DFT results

r²SCAN+rVV10 run on a shorted capacitor of wurtzite Zn0.67Mg0.33O (0001) between Si-ended NiSi2(111) electrodes, 8 cation planes thick, ordered alloy with zigzag chains of the rarer cation, fluorite-type NiSi2 strained to fit the film, abrupt single-domain model (remark: not checked against measurements) finished: out-of-plane strain in the film's middle (relative to the bulk at the same in-plane lattice) = 0.0 %, mean out-of-plane polar cation-anion offset in the bulk = 0.61 Å